DFT results

compound  symmetry  system  method  remark  result
Ca3Ir4Si4  I-43m  r2SCAN structure  HSE06 + Boltzmann transport with a constant relaxation time  the same calculation in r2SCAN missed its lab check on Hall coefficients for a constant mean free path  ordinary RH at 295 K (low-field limit, negative if electron-like) -19.0 ×10⁻¹⁰ m³/C
silver antimonide Ag3Sb  Pmmn  at the r2SCAN equilibrium geometry, lattice constants ordered a < c < b  HSE06 + Boltzmann transport with a constant relaxation time  the same calculation in r2SCAN missed its lab check on Hall coefficients for a constant mean free path; a component's sign depends on the scattering that is assumed  ordinary low-field Hall coefficient RH for B ∥ a at 295 K (negative for electrons) -28.8 ×10⁻¹⁰ m³/C; ordinary Hall coefficient R0 at 295 K in a weak field parallel to b (negative for electron-like carriers) 5.08 ×10⁻¹⁰ m³/C; normal Hall coefficient at 295 K in a weak magnetic field parallel to c (negative for n-type conduction) -3.56 ×10⁻¹⁰ m³/C; orientationally averaged weak-field ordinary Hall coefficient at 295 K -9.08 ×10⁻¹⁰ m³/C
YSi2  P6/mmm  r2SCAN structure  r²SCAN + Boltzmann transport with a constant mean free path  this method missed its lab check; the lattice has imaginary phonons at 295 K in one or more functionals; the mean Hall coefficient's sign depends on the scattering that is assumed; the bands' parts of the mean Hall coefficient nearly cancel, so unequal scattering could change even its sign  ordinary low-field Hall coefficient RH for B ∥ a at 295 K (negative for electrons) -0.304 ×10⁻¹⁰ m³/C; normal Hall coefficient at 295 K in a weak magnetic field parallel to c (negative for n-type conduction) 0.819 ×10⁻¹⁰ m³/C; orientationally averaged weak-field ordinary Hall coefficient at 295 K 0.070 ×10⁻¹⁰ m³/C
Hf-Rh compound Hf2Rh  Fd-3m  at the r2SCAN equilibrium geometry  r²SCAN + Boltzmann transport with a constant mean free path  this method missed its lab check; the mean Hall coefficient's sign depends on the scattering that is assumed; may not be converged; the bands' parts of the mean Hall coefficient nearly cancel, so unequal scattering could change even its sign  ordinary RH at 295 K (low-field limit, negative if electron-like) -0.731 ×10⁻¹⁰ m³/C
Hf-Ni compound HfNi3  R-3m  at the r2SCAN equilibrium geometry  LAK + Boltzmann transport with a constant mean free path  the same calculation in r2SCAN missed its lab check; the mean Hall coefficient's sign depends on the scattering that is assumed; so anisotropic that a polycrystal's value can lie far from the mean  ordinary low-field Hall coefficient RH for B ∥ a at 295 K (negative for electrons) -12.4 ×10⁻¹⁰ m³/C; normal Hall coefficient at 295 K in a weak magnetic field parallel to c (negative for n-type conduction) 20.2 ×10⁻¹⁰ m³/C; orientationally averaged weak-field ordinary Hall coefficient at 295 K -1.51 ×10⁻¹⁰ m³/C
Co-Be compound CoBe12  I4/mmm  at the r2SCAN equilibrium geometry  HSE06 + Boltzmann transport with a constant relaxation time  the same calculation in r2SCAN missed its lab check on Hall coefficients for a constant mean free path  ordinary low-field Hall coefficient RH for B ∥ a at 295 K (negative for electrons) 7.95 ×10⁻¹⁰ m³/C; normal Hall coefficient at 295 K in a weak magnetic field parallel to c (negative for n-type conduction) -0.564 ×10⁻¹⁰ m³/C; orientationally averaged weak-field ordinary Hall coefficient at 295 K 5.11 ×10⁻¹⁰ m³/C
BaRh2Ge2  I4/mmm  r2SCAN structure  HSE06 + Boltzmann transport with a constant mean free path  the same calculation in r2SCAN missed its lab check; the mean Hall coefficient's sign depends on the scattering that is assumed  ordinary low-field Hall coefficient RH for B ∥ a at 295 K (negative for electrons) 8.79 ×10⁻¹⁰ m³/C; normal Hall coefficient at 295 K in a weak magnetic field parallel to c (negative for n-type conduction) -11.0 ×10⁻¹⁰ m³/C; orientationally averaged weak-field ordinary Hall coefficient at 295 K 2.21 ×10⁻¹⁰ m³/C
Ir-In compound IrIn2  Fddd  r²SCAN geometry, a < b < c setting  PBEsol + Boltzmann transport with a constant relaxation time  the same calculation in r2SCAN missed its lab check on Hall coefficients for a constant mean free path  ordinary low-field Hall coefficient RH for B ∥ a at 295 K (negative for electrons) -1.41 ×10⁻¹⁰ m³/C; ordinary Hall coefficient R0 at 295 K in a weak field parallel to b (negative for electron-like carriers) 3.10 ×10⁻¹⁰ m³/C; normal Hall coefficient at 295 K in a weak magnetic field parallel to c (negative for n-type conduction) 1.28 ×10⁻¹⁰ m³/C; orientationally averaged weak-field ordinary Hall coefficient at 295 K 0.993 ×10⁻¹⁰ m³/C
Mo3S3Br  R-3  at the r2SCAN equilibrium geometry  r²SCAN + Boltzmann transport with a constant mean free path  this method missed its lab check; a component's sign depends on the scattering that is assumed; the bands' parts of the mean Hall coefficient nearly cancel, so unequal scattering could change even its sign  ordinary low-field Hall coefficient RH for B ∥ a at 295 K (negative for electrons) 2.42 ×10⁻¹⁰ m³/C; normal Hall coefficient at 295 K in a weak magnetic field parallel to c (negative for n-type conduction) -0.615 ×10⁻¹⁰ m³/C; orientationally averaged weak-field ordinary Hall coefficient at 295 K 1.41 ×10⁻¹⁰ m³/C
Li-Ru-Ga compound LiRuGa2  Fm-3m  at the r2SCAN equilibrium geometry  HSE06 + Boltzmann transport with a constant mean free path  the same calculation in r2SCAN missed its lab check; the mean Hall coefficient's sign depends on the scattering that is assumed  ordinary RH at 295 K (low-field limit, negative if electron-like) -0.446 ×10⁻¹⁰ m³/C
ScRhGe  P-62m  r2SCAN structure  LAK + Boltzmann transport with a constant mean free path  the same calculation in r2SCAN missed its lab check; the mean Hall coefficient's sign depends on the scattering that is assumed; so anisotropic that a polycrystal's value can lie far from the mean  ordinary low-field Hall coefficient RH for B ∥ a at 295 K (negative for electrons) 8.78 ×10⁻¹⁰ m³/C; normal Hall coefficient at 295 K in a weak magnetic field parallel to c (negative for n-type conduction) -37.0 ×10⁻¹⁰ m³/C; orientationally averaged weak-field ordinary Hall coefficient at 295 K -6.46 ×10⁻¹⁰ m³/C
lanthanum rhodium arsenide LaRhAs  I41md  at the r2SCAN equilibrium geometry  PBEsol + Boltzmann transport with a constant relaxation time  the same calculation in r2SCAN missed its lab check on Hall coefficients for a constant mean free path; a component's sign depends on the scattering that is assumed  ordinary low-field Hall coefficient RH for B ∥ a at 295 K (negative for electrons) 3.49 ×10⁻¹⁰ m³/C; normal Hall coefficient at 295 K in a weak magnetic field parallel to c (negative for n-type conduction) -1.03 ×10⁻¹⁰ m³/C; orientationally averaged weak-field ordinary Hall coefficient at 295 K 1.98 ×10⁻¹⁰ m³/C
ScNi2In  Fm-3m  r2SCAN structure  PBEsol + Boltzmann transport with a constant mean free path  the same calculation in r2SCAN missed its lab check  ordinary RH at 295 K (low-field limit, negative if electron-like) 0.979 ×10⁻¹⁰ m³/C
zirconium nickel phosphide Zr2Ni12P7  P-6  at the r2SCAN equilibrium geometry  PBEsol + Boltzmann transport with a constant relaxation time  the same calculation in r2SCAN missed its lab check on Hall coefficients for a constant mean free path; the mean Hall coefficient's sign depends on the scattering that is assumed; so anisotropic that a polycrystal's value can lie far from the mean  ordinary low-field Hall coefficient RH for B ∥ a at 295 K (negative for electrons) 6.30 ×10⁻¹⁰ m³/C; normal Hall coefficient at 295 K in a weak magnetic field parallel to c (negative for n-type conduction) 1.46 ×10⁻¹⁰ m³/C; orientationally averaged weak-field ordinary Hall coefficient at 295 K 4.69 ×10⁻¹⁰ m³/C
sodium platinum germanide Na3Pt4Ge4  I-43m  at the r2SCAN equilibrium geometry  PBEsol + Boltzmann transport with a constant relaxation time  the same calculation in r2SCAN missed its lab check on Hall coefficients for a constant mean free path  ordinary RH at 295 K (low-field limit, negative if electron-like) 3.37 ×10⁻¹⁰ m³/C
YMgGa  P-62m  r2SCAN structure  PBEsol + Boltzmann transport with a constant relaxation time  the same calculation in r2SCAN missed its lab check on Hall coefficients for a constant mean free path; the mean Hall coefficient's sign depends on the scattering that is assumed; so anisotropic that a polycrystal's value can lie far from the mean  ordinary low-field Hall coefficient RH for B ∥ a at 295 K (negative for electrons) -32.8 ×10⁻¹⁰ m³/C; normal Hall coefficient at 295 K in a weak magnetic field parallel to c (negative for n-type conduction) 166 ×10⁻¹⁰ m³/C; orientationally averaged weak-field ordinary Hall coefficient at 295 K 33.5 ×10⁻¹⁰ m³/C
niobium silicide Nb3Si  I-4  at the r2SCAN equilibrium geometry  LAK + Boltzmann transport with a constant mean free path  the same calculation in r2SCAN missed its lab check; a component's sign depends on the scattering that is assumed  ordinary low-field Hall coefficient RH for B ∥ a at 295 K (negative for electrons) -0.479 ×10⁻¹⁰ m³/C; normal Hall coefficient at 295 K in a weak magnetic field parallel to c (negative for n-type conduction) 0.247 ×10⁻¹⁰ m³/C; orientationally averaged weak-field ordinary Hall coefficient at 295 K -0.237 ×10⁻¹⁰ m³/C
LaAuSb  P63/mmc  r2SCAN structure  HSE06 + Boltzmann transport with a constant mean free path  the same calculation in r2SCAN missed its lab check; without dispersion, so weakly bound layers or chains may lie too far apart; its Fermi surface is small, so slight doping could change this greatly; this method found a gap on its coarse mesh, which may be false  ordinary low-field Hall coefficient RH for B ∥ a at 295 K (negative for electrons) 306 ×10⁻¹⁰ m³/C; normal Hall coefficient at 295 K in a weak magnetic field parallel to c (negative for n-type conduction) 204 ×10⁻¹⁰ m³/C; orientationally averaged weak-field ordinary Hall coefficient at 295 K 272 ×10⁻¹⁰ m³/C
Nb3Si2  P4/mbm  r2SCAN structure  LAK + Boltzmann transport with a constant relaxation time  the same calculation in r2SCAN missed its lab check on Hall coefficients for a constant mean free path  ordinary low-field Hall coefficient RH for B ∥ a at 295 K (negative for electrons) -4.34 ×10⁻¹⁰ m³/C; normal Hall coefficient at 295 K in a weak magnetic field parallel to c (negative for n-type conduction) -5.64 ×10⁻¹⁰ m³/C; orientationally averaged weak-field ordinary Hall coefficient at 295 K -4.78 ×10⁻¹⁰ m³/C
sodium palladium hydride NaPd3H2  Cmmm  at the r2SCAN equilibrium geometry, lattice constants ordered c < a < b  PBEsol + Boltzmann transport with a constant relaxation time  the same calculation in r2SCAN missed its lab check on Hall coefficients for a constant mean free path; the mean Hall coefficient's sign depends on the scattering that is assumed; so anisotropic that a polycrystal's value can lie far from the mean  ordinary low-field Hall coefficient RH for B ∥ a at 295 K (negative for electrons) -2.28 ×10⁻¹⁰ m³/C; ordinary Hall coefficient R0 at 295 K in a weak field parallel to b (negative for electron-like carriers) -2.29 ×10⁻¹⁰ m³/C; normal Hall coefficient at 295 K in a weak magnetic field parallel to c (negative for n-type conduction) -0.382 ×10⁻¹⁰ m³/C; orientationally averaged weak-field ordinary Hall coefficient at 295 K -1.65 ×10⁻¹⁰ m³/C
yttrium rhodium silicide Y4Rh9Si5  R-3m  at the r2SCAN equilibrium geometry  LAK + Boltzmann transport with a constant relaxation time  the same calculation in r2SCAN missed its lab check on Hall coefficients for a constant mean free path; so anisotropic that a polycrystal's value can lie far from the mean  ordinary low-field Hall coefficient RH for B ∥ a at 295 K (negative for electrons) 3.93 ×10⁻¹⁰ m³/C; normal Hall coefficient at 295 K in a weak magnetic field parallel to c (negative for n-type conduction) 8.19 ×10⁻¹⁰ m³/C; orientationally averaged weak-field ordinary Hall coefficient at 295 K 5.35 ×10⁻¹⁰ m³/C
calcium palladium germanide Ca5Pd6Ge6  Im-3m  at the r2SCAN equilibrium geometry  r²SCAN with spin–orbit coupling + Boltzmann transport with a constant relaxation time  the same calculation in r2SCAN missed its lab check on Hall coefficients for a constant mean free path; the mean Hall coefficient's sign depends on the scattering that is assumed  ordinary RH at 295 K (low-field limit, negative if electron-like) -0.225 ×10⁻¹⁰ m³/C
Co2Si-type Ni2Ge  -  structure optimized with r2SCAN, axes chosen so that c > a > b  r²SCAN with spin–orbit coupling + Boltzmann transport with a constant mean free path  the same calculation in r2SCAN missed its lab check; the mean Hall coefficient's sign depends on the scattering that is assumed  ordinary low-field Hall coefficient RH for B ∥ a at 295 K (negative for electrons) -0.346 ×10⁻¹⁰ m³/C; ordinary Hall coefficient R0 at 295 K in a weak field parallel to b (negative for electron-like carriers) -1.88 ×10⁻¹⁰ m³/C; normal Hall coefficient at 295 K in a weak magnetic field parallel to c (negative for n-type conduction) 0.020 ×10⁻¹⁰ m³/C; orientationally averaged weak-field ordinary Hall coefficient at 295 K -0.735 ×10⁻¹⁰ m³/C
A15 Ta3Sn  -  at the r2SCAN equilibrium geometry  r²SCAN + Boltzmann transport with a constant mean free path  this method missed its lab check  ordinary RH at 295 K (low-field limit, negative if electron-like) 3.33 ×10⁻¹⁰ m³/C